First-principles data

Q: What does r²SCAN+SOC give for UAs [P63/mmc] (started as wurtzite) (remark: doubtful: it includes the strain energy of another functional's geometry)?
A: The energy per atom referenced to the Pm-3m structure is 133.8 meV atom⁻¹.

Q: What does DFT-LDA give for ordered Ba0.5Sr0.5Se0.75Te0.25 [I4/mmm] (under 4 GPa)?
A: The directionally averaged hole effective mass (harmonic mean) is 0.354 m0.

Task: estimate the vdW-DF2 result for MnCu4Hg5 [P4/mmm] (biaxially strained by +2.4% in the (001) plane, cell otherwise fixed).
Answer: DOS near EF (about ±0.2 eV) 0.377 states/eV per atom, spin polarization ratio near the Fermi energy -24.57 % and largest local magnetic moment (spin contribution) 3.976 Bohr magnetons

Q: What does EAM (force field) give for Co5PdPt2 [R3m] (remark: without LO-TO splitting)?
A: The highest-frequency Γ mode without LO–TO splitting is 305 cm⁻¹.

Task: estimate the HSEsol result for Pt2PdNi4 [R3m] (FM spin arrangement).
Answer: computed energy gap 0.00 eV

Task: estimate the GGA-PBEsol result for TaVW6 [Cmmm] (remark: doubtful).
Answer: DOS near EF (about ±0.2 eV) 0.338 states/eV per atom

Q: What does HISS give for EuMgBi2 [I4/mmm]?
A: The largest local magnetic moment (spin contribution) is 7.015 Bohr magnetons.

Task: estimate the HSE result for SnPb5Se3TeS2 [Cm].
Answer: computed energy gap 0.56 eV

Task: estimate the GGA-PBEsol result for ordered PbMgS0.5Se1.5 [P4mm] (biaxially strained by +3% in the (110) plane, cell otherwise fixed).
Answer: directionally averaged hole effective mass (harmonic mean) 0.248 m0, strain energy 16.09 meV atom⁻¹ and mean in-plane stress (negative in compression) 3.240 GPa

Q: What does r²SCAN give for LuMn6Se8 [Fm-3m] (+2% uniaxial strain along [111], other dimensions held) (remark: not the ground state)?
A: The computed energy gap is 0.00 eV.

Q: What does PBEsol+DMFT give for TaCo5Zn4 [P4/mmm]?
A: The largest lasting magnetic moment of any d shell in the paramagnetic regime is 0.576 Bohr magnetons, the max. d-shell μ_inst is 1.435 Bohr magnetons and the quasiparticle mass renormalization is 1.855.

Task: estimate the r²SCAN result for Mg3MoN3 [Cmcm] (+1.6% biaxial strain in the (001) plane, other dimensions held).
Answer: average nearest-neighbor distance 2.042 angstrom, minimum first-shell coordination distance d_min of Mg 2.150 angstrom and longest Mg bond length in the first coordination shell 2.326 angstrom

Task: estimate the SG4 result for Pd2BiTe3 [P-3m1].
Answer: DOS near EF (about ±0.4 eV) 0.483 states/eV per atom

Q: What does EAM (force field) give for ZrPtNi3Pd [Cc]?
A: The isotropic shear modulus μ (Hill approximation) is 56.06 GPa, the E_VRH is 153.4 GPa, the highest Gamma-point phonon wavenumber of the calculated cell is 381.9 cm⁻¹, the configurational energy (R3m ordering taken as zero) is -4.839 meV atom⁻¹, the Poisson's ratio (Voigt–Reuss–Hill average) is 0.368 and the longitudinal sound velocity vl (polycrystalline) is 4.851 km s⁻¹.

Q: What does LAK give for Sn7S3SeTe3 [R3m] (remark: doubtful: it includes the strain energy of another functional's geometry)?
A: The formation energy per atom is -0.25 eV/atom.

Task: estimate the SCAN result for ZrVSe4 [P2/m].
Answer: total magnetic moment per atom 0.19 μB/atom